Computed values

LC-ωPBE-D3(BJ)/SMD//B3LYP-D4 run on HCl-induced splitting of Si(OSiH3)2F-OSiH3 (SiO2 model cluster) at its Si–O bond under aqueous conditions, 3 more waters included explicitly, 1 mol dm⁻³ etchant with its components already associated, proceeds associatively (remark: this method missed its lab check; the change with temperature is unreliable) finished: lg(k/s⁻¹) per bond from Eyring theory at 80 °C and c(preassociated etchant) = 1 mol/L = -1.6
r²SCAN+rVV10 run on ZrCp(NMe2)3 adsorbed on bare C54-TiSi2(001), associative (non-dissociative) adsorption at 0.64 nm⁻² (remark: the thin slab distorts; the surface is metastable, as it has a lower form; at best metastable, as a reacted form is lower in r2SCAN+rVV10) finished: shortest interfacial Zr-Si bond, adsorbate Zr to substrate Si = 2.78 Å, shortest interfacial N-Ti bond, adsorbate N to substrate Ti = 2.21 Å, largest-magnitude change in Zr-N bond length on adsorption (signed) = 0.273 Å, largest-magnitude change in Zr-C bond length on adsorption (signed) = 0.146 Å, largest-magnitude change in C-N bond length on adsorption (signed) = 0.035 Å